Calculated properties

| compound | symmetry | system | method | remark | result |
|---|---|---|---|---|---|
| free-standing rutile (P42/mnm) SnO2(110) slab with 6 cation layers | - | 2×1 cell, bare, 2 Ga on Sn sites and 1 O vacancy per 43 Å² cell, dopants in the middle layers | r²SCAN+rVV10 | not checked against measurements | average bond-vector distortion on doping, cation layer 1 from the surface, two-face average 0.04 Å; average bond-vector distortion on doping, cation layer 2 from the surface, two-face average 0.05 Å; average bond-vector distortion on doping, cation layer 3 from the surface, two-face average 0.29 Å |
| hexagonal La2O3 | - | (Al_La + Hf_La) complex, charge +1, atom: Hf with 6 O at 2.10 to 2.19 Å, part of the defect | PBEsol ΔSCF on r²SCAN geometries | such values missed their lab check, which had only other elements; the frozen core may make Hf's shifts 10 to 20% too large | Hf 4f core-level shift with respect to Hf_La in the +1 charge state 0.01 eV |
| β-Si3N4(0001) with 6.0 NH2 and 6.0 NH per nm² | - | band of the antisymmetric Si-C stretch of CH3 bonded to Si (mixed with the rock of CH3 bonded to Si; skeletal bend at Si bonded to two C and two N; the higher in wavenumber of 2 such; one mode per cell) at the reacting site after the step N-H* + SiMe2(NMe2)2 → N-SiMe2(NMe2)* + HNMe2, 1.5 nm² cell | rev-vdW-DF2 | not checked against measurements; the product may have lower forms | infrared intensity per cell for polarization perpendicular to the surface 7.8 km/mol |
| a-InGaZnO4 | - | reaction Zn-O + H2S → Zn-SH + H-O of one molecule with one Zn-O bond, at one 1.97 Å bond picked for a low transition state and for a low product, with the attacked Zn bonded to 4 O, and the leaving O to 2 Zn and 2 In at angles of 84°, 113° and 166° to the bond | rev-vdW-DF2 on r²SCAN+rVV10 geometries | the same calculation in r2SCAN+rVV10 missed its lab check on reaction energies; a learned potential made the glass; other bonds change too; the search is unsure in glasses with a metal; the attacked bond doesn't fully break | ΔE_r with respect to the isolated gas molecule and the empty glass host (exothermic if < 0) -0.04 eV |
| shorted capacitor of tetragonal (P4mm) BaTiO3 (001) between Ru(0001) electrodes | - | 11 cation planes thick, ending in BaO, hcp Ru strained to fit the film, single domain | PBEsol with a finer k-mesh on r²SCAN+rVV10 geometries | the same calculation in r2SCAN+rVV10 missed its lab check; an interface reacted; includes any change in the interface's bonding | Φ_n(P away from electrode) − Φ_n(P toward electrode) -0.14 eV |
| α-cristobalite SiO2(101) with 4.9 Q3 silanols (single Si-OH) per nm² | - | reaction O-VO(OiPr)2* + H → O-VO(OiPr)(OCMe2)* + H2 (hydrogen abstraction by a radical; following O-H* + VO(OiPr)3 → O-VO(OiPr)2* + iPrOH; the grafted V is bonded to one O of the surface), lateral cell area of 1.63 nm² | r²SCAN+rVV10 | - | transition-state interatomic distance of the H–H bond made in the reaction 1.18 Å; R(C-H) in the transition-state geometry, bond broken 1.19 Å; lower-bound estimate of the transition structure's imaginary frequency 588 cm⁻¹ |
| vacancy-compensated Al-doped Pca2₁ Hf0.75Zr0.25O2, Al on 6.25% of cation sites and vacancies on 1.56% of O sites | - | fully relaxed at zero stress, one Hf23Zr7Al2O63 special quasirandom structure, uniform switching path that exchanges the polar and spacer layers | HSE06 on r²SCAN+rVV10 geometries | not checked against measurements | ferroelectric switching energy barrier 43.8 meV per formula unit |
| interstitial O near the interface of SiO2 on the polar faces of 4H-SiC (model 3) | - | 2.8 Å into the amorphous SiO2 from interface 1, the Si face, (0001), of 4H-SiC against SiO2, bonded to 2 Si at charge 0, bonded to 2 Si at charge -2 | DFT-HSE06 | one site in one model; shallow levels aren't counted; the defect moves or rebonds away from this site | q(E_F = E_VBM), 4H-SiC 0.00 e; q at E_F = E_CBM (4H-SiC) -2 e |
| rutile TiO2 | P42/mnm | Mn on Ti's site, net spin 4 μB at charge +1 and 3 μB at charge 0 | HISS | the same atoms are lower as another defect; depends on the cell's size; such barriers missed their lab check, and real ones can be far lower | classical electron-capture energy barrier from the crossing of the configuration-coordinate curves, initial charge +1 1.06 eV |
| F out-diffusion at the Ir(111) surface | - | the most weakly bound atom of an adsorbed layer of 10.3 F atoms/nm² (6 per cell), with the others left on the surface, from its most stable site 2.15 to 4.3 Å deep to that on the surface | r²SCAN+rVV10 on rescaled rev-vdW-DF2 geometries | not checked against measurements; the saddle leads to a state with a displaced host atom; not the effective barrier, as the route passes a lower minimum that would trap the atom | energy of the saddle point relative to the starting site, without zero-point energy 0.04 eV |
| monoclinic HfO2 | - | (W_Hf + V_O) complex, charge +2, spin 1, on the O site with 3 Hf at a mean 2.08 Å, about C1 symmetry, nucleus: O with 1 W at 2.02 Å and 3 Hf at 2.19 to 2.32 Å, 2.02 Å from the atom with the most spin | DFT-HSE06 | - | ¹⁷O A-tensor eigenvalue of smallest magnitude 1.54 MHz; intermediate-magnitude principal value of the ¹⁷O hyperfine tensor -5.96 MHz; ¹⁷O principal hyperfine coupling constant (largest in magnitude) -7.76 MHz; core contribution to the ¹⁷O Fermi contact term 2.38 MHz |
| reaction SiHCl3* → SiCl3* + H* on Ni-terminated δ-Ni2Si(100) (axes b < a < c) precovered with 5.7 Cl per nm² | - | lateral cell area: 1.05 nm² | harmonic transition-state theory on optB88-vdW//rev-vdW-DF2 | the same calculation in rev-vdW-DF2 missed its lab check on clean surfaces' barriers; may be too fast, as any rise to the separated fragments isn't counted | log10 of the forward rate coefficient in s⁻¹ at 200 °C 11.2; log10 of the forward rate coefficient in s⁻¹ at 300 °C 11.5; log10 of the forward rate coefficient in s⁻¹ at 400 °C 11.8; log10(s_r) at 300 °C, with s_r the reactive sticking coefficient without blocking by the layer 0.0 |